DFT results

compound	symmetry	case	functional	remark	result
Zn3Cd2MgO6	Cm	-1.5% uniaxial strain along [001]	DFT-PBEsol	-	energy relative to the unstrained cell 0.773 meV/atom; uniaxial stress, positive in tension -1.151 GPa
ZnCdTe2	Pmn21	-1% biaxial strain in the (001) plane	DFT-PBE	-	energy relative to the unstrained cell 1.828 meV/atom; mean in-plane stress, positive in tension -0.825 GPa
Zr2BiKO6	Pmm2	+2.4% uniaxial strain along [010]	DFT-PBE	-	energy relative to the unstrained cell 3.793 meV/atom; uniaxial stress, positive in tension 3.475 GPa
ZrO2	P42/nmc	-2.4% biaxial strain in the (001) plane	rigid-ion Morse (force field)	doubtful	energy relative to the unstrained cell 31.34 meV/atom; mean in-plane stress, positive in tension -19.78 GPa
CoNiSi4	R-3m	+3% biaxial strain in the (0001) plane	CHGNet 0.3.0 (machine-learned potential)	-	energy relative to the unstrained cell 10.94 meV/atom; mean in-plane stress, positive in tension 3.636 GPa
Bi2SrO6	P-31m	-3% uniaxial strain along [0001]	DFT-PBEsol	-	energy relative to the unstrained cell 3.202 meV/atom; uniaxial stress, positive in tension -1.882 GPa
Ga4Se3S	R3m	-1.6% biaxial strain in the (0001) plane	PBE+D3(BJ)	-	energy relative to the unstrained cell 4.814 meV/atom; mean in-plane stress, positive in tension -1.980 GPa
NbO2	I41/a	-0.8% uniaxial strain along [001]	DFT-r2SCAN	-	energy relative to the unstrained cell 0.709 meV/atom; uniaxial stress, positive in tension -2.351 GPa
GaInNAs	R3m	-1% biaxial strain in the (11-20) plane	DFT-PBEsol	doubtful	energy relative to the unstrained cell 1.177 meV/atom
Ga3NPAs	P3m1	-1.2% biaxial strain in the (11-20) plane	PET-OMat-S (machine-learned potential)	-	energy relative to the unstrained cell 2.887 meV/atom; mean in-plane stress, positive in tension -2.109 GPa
Nb2TaN3	P-6m2	+3% biaxial strain in the (0001) plane	PET-OMat-S (machine-learned potential)	-	energy relative to the unstrained cell 41.26 meV/atom; mean in-plane stress, positive in tension 18.64 GPa
Zn5S3Se2	R3m	+4.5% shear strain between [11-20] and [1-100]	Stillinger-Weber (force field)	-	energy relative to the unstrained cell 4.093 meV/atom; shear stress 1.405 GPa
SiGe3C4	P-43m	+3% biaxial strain in the (111) plane	DFT (LDA)	-	energy relative to the unstrained cell 31.44 meV/atom; mean in-plane stress, positive in tension 14.12 GPa
SrPbTi2O6	P4/mmm	-1% biaxial strain in the (001) plane	DFT-r2SCAN	-	energy relative to the unstrained cell 3.045 meV/atom; mean in-plane stress, positive in tension -3.885 GPa
Ge2CO2	I-4m2	-2% biaxial strain in the (001) plane	PBE+D3(BJ)	-	energy relative to the unstrained cell 8.811 meV/atom; mean in-plane stress, positive in tension -5.817 GPa
ZrHfO4	P-4m2	-1.6% biaxial strain in the (001) plane	PET-MAD-S 1.6 (machine-learned potential)	-	energy relative to the unstrained cell 10.78 meV/atom; mean in-plane stress, positive in tension -9.849 GPa
Co3Pt2Fe3	P-4m2	+0.5% biaxial strain in the (001) plane	PET-OMat-S (machine-learned potential)	-	energy relative to the unstrained cell 0.415 meV/atom; mean in-plane stress, positive in tension 1.042 GPa
MoGeSi	Cmmm	+2.4% uniaxial strain along [001]	DFT-PBE	-	energy relative to the unstrained cell 9.080 meV/atom; uniaxial stress, positive in tension 8.338 GPa
dolomite-type CdMgC2O6	-	-1% biaxial strain in the (0001) plane	PET-MAD-S 1.6 (machine-learned potential)	-	energy relative to the unstrained cell 1.508 meV/atom; mean in-plane stress, positive in tension -2.389 GPa
InGaPSb	Pm	+1.5% biaxial strain in the (001) plane	SevenNet-0 (machine-learned potential)	-	energy relative to the unstrained cell 2.701 meV/atom; mean in-plane stress, positive in tension 1.007 GPa
ZrHfGe2O8	I-4	+1.5% biaxial strain in the (001) plane, other dimensions held	SevenNet-0 (machine-learned potential)	-	energy relative to the unstrained cell 7.652 meV/atom; mean in-plane stress, positive in tension 7.382 GPa
AlGa4AsPSb3	Cm	+3% uniaxial strain along [001], other dimensions held	PBE+D4	doubtful: it includes the strain energy of another functional's geometry	energy relative to the unstrained cell 17.53 meV/atom
PtSn2Se6	P-3m1	+1.2% uniaxial strain along [11-20]	PBE+D3(BJ)	-	energy relative to the unstrained cell 0.832 meV/atom; uniaxial stress, positive in tension 1.016 GPa
InSc4N5	I4/mmm	-0.75% biaxial strain in the (001) plane	SevenNet-l3i5+D3(BJ) (machine-learned potential)	-	energy relative to the unstrained cell 1.749 meV/atom; mean in-plane stress, positive in tension -3.313 GPa
ZrGa2-type Al2Ti	-	+2.4% uniaxial strain along [100], other dimensions held	MEAM (force field)	-	energy relative to the unstrained cell 5.348 meV/atom; uniaxial stress, positive in tension 4.249 GPa
B6N5P	Cm	-0.8% biaxial strain in the (001) plane	rev-vdW-DF2	doubtful	energy relative to the unstrained cell 2.197 meV/atom
TiMg2SiO6	R3	+2.4% uniaxial strain along [11-20], other dimensions held	rigid-ion Morse (force field)	-	energy relative to the unstrained cell 6.213 meV/atom; uniaxial stress, positive in tension 8.391 GPa
Cd3SeTe2	P3m1	-3.6% uniaxial strain along [0001], other dimensions held	DFT-PBEsol	-	energy relative to the unstrained cell 9.442 meV/atom; uniaxial stress, positive in tension -2.608 GPa
GeSi3O8	C2/m	+1% biaxial strain in the (100) plane	rigid-ion Morse (force field)	-	energy relative to the unstrained cell 3.136 meV/atom; mean in-plane stress, positive in tension 5.782 GPa
Al2PAs	R3m	-0.75% biaxial strain in the (0001) plane	DFT-PBE	-	energy relative to the unstrained cell 1.367 meV/atom; mean in-plane stress, positive in tension -1.289 GPa
wurtzite SiGe	-	-1.2% biaxial strain in the (11-20) plane	DFT-PBEsol	-	energy relative to the unstrained cell 3.771 meV/atom; mean in-plane stress, positive in tension -2.349 GPa
ZrCe3O8	C2/c	+3.6% biaxial strain in the (010) plane, other dimensions held	DFT-PBEsol	-	energy relative to the unstrained cell 37.21 meV/atom; mean in-plane stress, positive in tension 11.91 GPa